Computed values

* Mn1 Nb2 Pt4 V1 (#65): PBEsol+DMFT long-time d-shell moment in the paramagnet (maximum over sites) 3.143 Bohr magnetons, maximum instantaneous local moment of a d shell 3.407 Bohr magnetons
* Ge2 Si2 Ti1 Zr1 (#12): PBEsol+DMFT long-time d-shell moment in the paramagnet (maximum over sites) 0.145 Bohr magnetons, maximum instantaneous local moment of a d shell 1.632 Bohr magnetons, mass enhancement factor 1.063
* Co1 Ru2 (#194): PBEsol+DMFT long-time d-shell moment in the paramagnet (maximum over sites) 0.465 Bohr magnetons, maximum instantaneous local moment of a d shell 1.585 Bohr magnetons, mass enhancement factor 1.476
* C6 La2 Rh3 Y1 (#5): PBEsol+DMFT long-time d-shell moment in the paramagnet (maximum over sites) 0.035 Bohr magnetons, maximum instantaneous local moment of a d shell 1.248 Bohr magnetons, mass enhancement factor 1.042